First-principles data

| compound | case | functional | remark | result |
|---|---|---|---|---|
| H-covered Si(100)-(2×1) at 1 ML (one H per dimer atom) | reaction Si-H* + Hf(NEtMe)4 → Si-Hf(NEtMe)3* + HNEtMe (ligand exchange on a hydrogen-ended surface), surface cell area 1.18 nm² | r2SCAN+rVV10 | - | zero-point correction to the adsorption energy before reaction 0.00 eV; zero-point correction to the reaction energy (from the separated reactants to the separated products) 0.12 eV |
| fluorinated beta-Ga2O3(010), 11.6 F/nm² | ligand transfer F* + Al(CH3)3 → CH3* + AlF(CH3)2, which hands CH3 to a top Ga atom (originally bonded to 3 F and 2 O), surface unit cell of 1.37 nm² | r2SCAN+rVV10 | a ligand has nearly transferred in the adsorbed state; the surface is metastable, as it has a lower form | zero-point correction to the adsorption energy before reaction 0.02 eV |
| amorphous SiO2 with 4.1 OH per nm² | etch step (*O)SiF3 + HF(g) → *OH + SiF4(g) (HF breaking the last Si-O back bond; once the site has reacted with 1 HF), at a site where one Si atom starts bonded to F at 1.56, F at 1.57, F at 1.57, O at 1.59 Å, 1.45 nm² cell | r2SCAN+rVV10 | one patch of a glass that a learned potential made; one site of one small amorphous model; the surface is metastable, as it has a lower form | zero-point correction to the adsorption energy before reaction 0.08 eV; zero-point correction to the reaction energy (from the separated reactants to the separated products) 0.06 eV |
| clean (0001)-oriented α-Al2O3 slab | ligand transfer O* + CCl4 → O-CCl3* + Cl*, which hands Cl to a top Al atom (originally bonded to 3 O), surface unit cell of 1.37 nm² | r2SCAN+rVV10 | - | zero-point correction to the adsorption energy before reaction 0.02 eV |
| bare monoclinic HfO2(-111) | etch step COF2(g) → COF (on 1 Hf and 1 O) + F (on 1 Hf) (COF2 breaking its C-F bond), 1.31 nm² cell | r2SCAN+rVV10 | - | zero-point correction to the adsorption energy before reaction 0.04 eV; zero-point correction to the reaction energy (from the separated reactants to the product) 0.07 eV |
| Ge(001)-2x1:H | reaction GeH2(g) + H* → GeH3* (insertion in a surface bond) at a surface Ge atom, surface cell area 2.56 nm² | r2SCAN+rVV10 | - | zero-point correction to the adsorption energy before reaction 0.08 eV; zero-point correction to the reaction energy (from the separated reactants to the product) 0.14 eV |
| Ru(0001), with a quarter layer of O in hcp hollows (2×2) | etch step *Ru + *OH + HF(g) → *Ru-F + H2O(g) (HF turning OH into H2O; once the site has reacted with 1 HF), surface unit cell of 1.01 nm² | r2SCAN+rVV10 | - | zero-point correction to the adsorption energy before reaction 0.05 eV; zero-point correction to the reaction energy (from the separated reactants to the separated products) 0.00 eV |
| GaN(0001) (0.75 ML NH2 + 0.25 ML NH3, occupying all Ga top sites) | etch step *Ga + *NH2 + HF(g) → *Ga-F + NH3(g) (HF turning NH2 into NH3), surface unit cell of 1.05 nm² | r2SCAN+rVV10 | the polar slab has an unscreened field | zero-point correction to the adsorption energy before reaction 0.06 eV; zero-point correction to the reaction energy (from the separated reactants to the separated products) 0.01 eV |